Computed values

TiS (P-6m2), (20-21) surface | DFT-r2SCAN | surface energy: 1.71 J/m2
Ca4AsBr5 (C2/m) | diffusion Monte Carlo on cohesion (with LDA's fixed nodes, against r²SCAN) | correction by diffusion Monte Carlo to the cohesive energy: -0.02 eV per atom